Simulation summary

compound & case & method & remark & quadrupole coupling eQVzz/h of ⁶⁹Ga [MHz] & net spin on the atom (in its Voronoi cell) [electrons] \\
\hline
alpha-gallium nitride & manganese atom occupying a gallium lattice site next to fluorine at an interstitial site, charge +2, spin 1/2, about Cs symmetry, nucleus: Ga with 4 N at 1.90 to 2.03 Å, 3.51 Å from the atom with the most spin & PBEsol on HSE06 geometries & may be spin-contaminated & 57.1 & 0.000 \\